Formula, Space group, System, Method, Remark, Result
A15 tungsten, -, -, DFT (LDA), -, density of electronic states g(E) within roughly 0.4 eV on either side of the Fermi level 0.458 states/eV per atom
tetragonal Ga2SeS4, "I4/m, No. 87", -, DFT-PBEsol, doubtful, orientationally averaged effective hole mass (harmonic average) 2.725 m₀
triclinic Cd6SeTe5, "P1, No. 1", "neutral interstitial O (O_i), 24-atom cell", DFT-HSE06, -, largest displacement of a host atom 0.479 Å
Ta3Mo3S5NSe6, -, "two-dimensional structure, middle pair", DFT-r2SCAN, -, a-axis lattice constant 11.49 Å; lattice parameter b 19.91 Å; thickness between the outermost atoms 3.482 Å; d_min(N–N) 5.690 Å
orthorhombic La3Pt2Ge2, "Immm, No. 71", -, DFT-PBEsol, -, density of electronic states g(E) within roughly 0.4 eV on either side of the Fermi level 0.855 states/eV per atom
orthorhombic BaScCuTe3, "Cmcm, No. 63", "neutral interstitial H (H_i), 36-atom cell, from the pure elements", r2SCAN+D3(BJ), -, E_form 1.49 eV
HgBa2CuO4, P4/mmm, "neutral Li interstitial, 32-atom cell", DFT-r2SCAN, -, largest displacement of a host atom 1.496 Å
monoclinic Ag2Al(010) slab, "Cm, No. 8", 7.3 Å film, DFT (LDA), doubtful: it includes the strain energy of another functional's geometry, specific surface energy 1.45 J m⁻²
trigonal NaSrCuF6, "P312, No. 149", "neutral Cu interstitial (Cu_i), 27-atom cell", DFT-r2SCAN, -, largest displacement of a host atom 1.704 Å
trigonal Zr6CN, "P-31c, No. 163", "P-for-N substitution (P_N), 1 in 4", DFT-r2SCAN, -, a-axis lattice constant 5.748 Å; c 10.77 Å; avg. dopant–NN distance (6 neighbors) 2.528 Å; lattice volume change on a per-atom basis 2.874 %
trigonal NbW3S5Te3, "P3m1, No. 156", "N-for-S substitution (N_S) (site 3 of 5), 1 in 15", r2SCAN+D3(BJ), doubtful, density of electronic states g(E) within roughly 0.4 eV on either side of the Fermi level 0.355 states/eV per atom
monoclinic potassium tantalate, "C2/m, No. 12", "neutral K monovacancy (V_K), 30-atom cell", r2SCAN+rVV10, -, cell spin magnetic moment 1 μB; maximum site-projected spin moment 0.478 μB
Ti4CoGe3, I4/mcm, "(101) surface, 6.6 Å film", r2SCAN+rVV10, -, workfunction 4.03 eV
Ba5Co5O14, P-3m1, "C substituting for O (site 1 of 3), 1 in 14", DFT-PBEsol, -, cell spin magnetic moment 7 μB; maximum site-projected spin moment 2.575 μB
hexagonal CaPtGe(10-10) slab, "P-62m, No. 189", 6.1 Å film, DFT-PBEsol, -, specific surface energy 1.05 J m⁻²
triclinic KB3S5, "P1, No. 1", "Al-for-B substitution (Al_B) (site 2 of 3), 1 in 12", DFT-r2SCAN, -, a-axis lattice constant 5.404 Å; lattice parameter b 6.137 Å; c 6.757 Å; avg. dopant–NN distance (3 neighbors) 2.225 Å; lattice volume change on a per-atom basis 3.132 %
rhombohedral Pd2Zn3, "R-3m, No. 166", -, r2SCAN+SOC, doubtful, density of electronic states g(E) within roughly 0.4 eV on either side of the Fermi level 0.208 states/eV per atom
cubic TiMnPtAl(110) slab, "F-43m, No. 216", 8.5 Å film, TASK, doubtful, maximum site-projected spin moment 4.391 μB
tetragonal Hf3TiIn2Al2, "I4mm, No. 107", -, PET-OMAD-S (machine-learned potential), -, compression modulus 103 GPa
tetragonal PtAuCuIn(100) slab, "I-4m2, No. 119", 6.0 Å film, r2SCAN+SOC, -, specific surface energy 1.32 J m⁻²
rhombohedral Ta2Nb2TiC5, "R3m, No. 160", -, r2SCAN+rVV10+SOC, -, density of electronic states g(E) within roughly 0.4 eV on either side of the Fermi level 0.316 states/eV per atom
monoclinic K2PbSeTe, "P2_1/m, No. 11", "neutral Te antisite on the Se site (Te_Se), 40-atom cell", DFT-HSE06, -, theoretical widest band gap in the vicinity of the Fermi level 1.627 eV; theoretical HOMO-LUMO gap 1.627 eV
orthorhombic WMoSeTe3, "Pmn2_1, No. 31", "two-dimensional structure, 1 layer", HSEsol, doubtful, electron affinity (EA) 3.88 eV
trigonal CrFe3Sb4, "P-3m1, No. 164", "Bi-for-Sb substitution (Bi_Sb) (next to 3 Cr and 3 Fe), 1 in 16", TM, doubtful: it includes the strain energy of another functional's geometry, substitution energy 0.03 eV
Ta6Mo5Co, Immm, "(001) surface, 13.5 Å film", DFT-PBEsol, -, specific surface energy 3.10 J m⁻²
monoclinic Ga2V2O7(010) slab, "C2/m, No. 12", 8.5 Å film, PBEsol+DMFT, -, theoretical electronic band gap 0.00 eV
rhombohedral Zr2GaC(11-20) slab, "R-3m, No. 166", 9.9 Å film, OFR2, doubtful: it includes the strain energy of another functional's geometry, specific surface energy 2.26 J m⁻²
BaAuP, P63/mmc, -, DFT (LDA), -, density of electronic states g(E) within roughly 0.4 eV on either side of the Fermi level 0.197 states/eV per atom
cubic Ta3In, "Pm-3n, No. 223", "neutral Ta antisite on the In site (Ta_In), 32-atom cell", DFT-r2SCAN, -, average outward breathing displacement of the defect's nearest neighbours -0.043 Å; largest displacement of a host atom 0.045 Å
tetragonal YbBi2O4Cl, "P4/mmm, No. 123", "neutral O monovacancy (V_O), 32-atom cell", DFT-r2SCAN, "doubtful: the average over energy may be far from the value at the Fermi level itself, and can even change the other way", density of electronic states g(E) within roughly 0.4 eV on either side of the Fermi level 0.392 states/eV per atom
monoclinic Eu2SO6, "C2/c, No. 15", "neutral O monovacancy (V_O) (site 3 of 3), 36-atom cell", DFT-PBEsol, -, average outward breathing displacement of the defect's nearest neighbours 0.187 Å; largest displacement of a host atom 0.399 Å
trigonal LaAgSeSO8, "P3m1, No. 156", -, SevenNet-0 (machine-learned potential), -, volume per atom 16.4 Å³ per atom